{"formula": "wurtzite AlN", "sg": "P63mc", "case": "interstitial H", "xc": "HSE06", "transition level above valence band (+1/-1) [eV]": 3.17, "transition level below conduction band (+1/-1) [eV]": 2.43}
{"formula": "cubic ordered CoGa₀.₅Al₀.₅(111)", "sg": "Fm3̄m", "case": "Co-terminated, with Al beneath", "xc": "r²SCAN", "work function [eV]": 4.14}
{"formula": "h-BN", "sg": "P6₃/mmc", "case": "C_N defect", "xc": "HSE06", "zero phonon line (electron capture at charge 0) [eV]": 3.02, "relaxation energy (electron capture at charge 0) [eV]": 0.42, "mean phonon energy (electron capture at charge 0) [meV]": 164, "lower bound on the Huang Rhys factor (electron capture at charge 0)": 2.6, "classical barrier to nonradiative capture (electron capture at charge 0) [eV]": 4.05, "emission peak if radiative (electron capture at charge 0) [eV]": 2.60}
{"formula": "orthorhombic YMgAlSe₄", "sg": "Imma", "case": "V_Al defect", "xc": "HSE06", "transition level above valence band (+3/+2) [eV]": 0.10, "transition level below conduction band (+3/+2) [eV]": 1.30, "transition level above valence band (+2/+1) [eV]": 0.23, "transition level below conduction band (+2/+1) [eV]": 1.17, "transition level above valence band (+1/-3) [eV]": 0.97, "transition level below conduction band (+1/-3) [eV]": 0.43}